Task: estimate the r2SCAN+rVV10 result for substitutional Br on the Te site (site 2 of 7) in HfPd3Te7Se (P3m1) (1 in 21).
Answer: density of states within about 0.4 eV of the Fermi level 0.394 states/eV per atom

Task: estimate the PBEsol result for TaIrCo6 (P4/mmm).
Answer: density of states within about 0.4 eV of the Fermi level 1.380 states/eV per atom, spin polarisation near the Fermi level 2.67 % and largest spin moment on one atom 0.930 μB

Q: What does r2SCAN give for Pd2NiPt3Si4 (Amm2)?
A: The density of states within about 0.4 eV of the Fermi level is 0.158 states/eV per atom, the shear modulus (Hill average) is 43.11 GPa, the Young's modulus (Hill average) is 120.5 GPa, the energy of mixing from PdNi2Si2 and PdPt2Si2 in the P4/mbm structure is 15.41 meV/atom, the Poisson's ratio (Hill average) is 0.398 and the longitudinal speed of sound in a polycrystal is 4.673 km/s.

Task: estimate the r2SCAN+SOC result for substitutional Ba on the K site (site 1 of 2) in K3Ta2PbO9 (P-3m1) (1 in 6).
Answer: density of states within about 0.4 eV of the Fermi level 0.376 states/eV per atom

Task: estimate the N12 result for substitutional Mg on the Ag site in Ca3Pd2Ag (P4/mmm) (1 in 4).
Answer: density of states within about 0.4 eV of the Fermi level 0.433 states/eV per atom

Q: What does PBEsol give for substitutional Ba on the Sr site in ordered SrPt2Ga0.5Al1.5 (C222) (1 in 6)?
A: The density of states within about 0.4 eV of the Fermi level is 0.498 states/eV per atom.

Task: estimate the HSE06 result for a neutral Al-on-Nb antisite (site 1 of 2) in Nb4AlC2P (P-6m2) (32-atom cell).
Answer: density of states within about 0.4 eV of the Fermi level 0.308 states/eV per atom

Q: What does mBEEF give for substitutional W on the Nb site in Ti2NbAl3 (P-3m1) (1 in 6)?
A: The density of states within about 0.4 eV of the Fermi level is 0.591 states/eV per atom.

Q: What does HSE06 give for Nb2CuAl3 (P63/mmc)?
A: The density of states within about 0.4 eV of the Fermi level is 0.216 states/eV per atom, the shear modulus (Hill average) is 121.7 GPa, the Young's modulus (Hill average) is 291.7 GPa, the elastic constant C11 is 317.7 GPa, the elastic constant C12 is 67.60 GPa and the elastic constant C13 is 84.04 GPa.

Task: estimate the HSE03 result for Hf3Ge (P1).
Answer: density of states within about 0.4 eV of the Fermi level 0.688 states/eV per atom

Task: estimate the WC result for neutral H at an interstitial site in Mn6CN2 (P-31m) (27-atom cell).
Answer: density of states within about 0.4 eV of the Fermi level 0.714 states/eV per atom, spin polarisation near the Fermi level 9.87 %, net spin moment of the cell 37.32 μB and largest spin moment on one atom 2.157 μB

Task: estimate the r2SCAN+SOC result for neutral C at an interstitial site in Ta6AlGe (Pm-3) (32-atom cell).
Answer: density of states within about 0.4 eV of the Fermi level 0.859 states/eV per atom

Q: What does r2SCAN give for substitutional Al on the B site in AlB2-type zirconium diboride (1 in 16)?
A: The density of states within about 0.4 eV of the Fermi level is 0.106 states/eV per atom.

Q: What does r2SCAN give for neutral N at an interstitial site in CaAu2Zn5 (Immm) (24-atom cell) (remark: doubtful)?
A: The density of states within about 0.4 eV of the Fermi level is 0.343 states/eV per atom.

Task: estimate the optB88-vdW result for a neutral Zn vacancy in Ca2Pd3Zn (R-3m) (24-atom cell).
Answer: density of states within about 0.4 eV of the Fermi level 0.376 states/eV per atom

Q: What does PBEsol give for Ru substituting for Al in Co2AlSi2 (P-3m1) (1 in 6)?
A: The density of states within about 0.4 eV of the Fermi level is 0.461 states/eV per atom, the spin polarisation near the Fermi level is -9.41 %, the net spin moment of the cell is 2.624 μB and the largest spin moment on one atom is 1.094 μB.

Task: estimate the PBEsol result for a neutral missing In atom in Pd2ZnIn (P4/mmm) (32-atom cell).
Answer: density of states within about 0.4 eV of the Fermi level 0.391 states/eV per atom

Q: What does r2SCAN+rVV10 give for substitutional Al on the Fe site (site 2 of 5) in Fe5Co2Ni (R3m) (1 in 20)?
A: The density of states within about 0.4 eV of the Fermi level is 0.637 states/eV per atom, the spin polarisation near the Fermi level is -54.41 %, the net spin moment of the cell is 70.58 μB and the largest spin moment on one atom is 3.013 μB.

Task: estimate the r2SCAN+rVV10 result for a neutral missing Ir atom in ordered Sr0.5Ca0.5IrSi (P4mm) (24-atom cell).
Answer: density of states within about 0.4 eV of the Fermi level 0.477 states/eV per atom

Task: estimate the r2SCAN result for a neutral native Hf interstitial in Hf5MoSi4 (P4/m) (30-atom cell).
Answer: density of states within about 0.4 eV of the Fermi level 0.467 states/eV per atom

Task: estimate the r2SCAN result for RuIrO4 (I41md).
Answer: density of states within about 0.4 eV of the Fermi level 0.457 states/eV per atom, shear modulus (Hill average) 107.9 GPa, Young's modulus (Hill average) 288.3 GPa, elastic constant C11 537.1 GPa, elastic constant C12 74.78 GPa and elastic constant C13 207.2 GPa

Q: What does PBEsol give for a neutral missing Ir atom (11-fold site) in HfIr6Si4 (P-6m2) (33-atom cell)?
A: The density of states within about 0.4 eV of the Fermi level is 0.339 states/eV per atom.

Q: What does PBEsol give for substitutional Au on the Cu site (site 1 of 2) in Ag3Cu4 (R3) (1 in 16)?
A: The density of states within about 0.4 eV of the Fermi level is 0.288 states/eV per atom.

Task: estimate the AM05 result for a neutral Te vacancy in Ca3NTe (Pm-3m) (40-atom cell).
Answer: density of states within about 0.4 eV of the Fermi level 0.467 states/eV per atom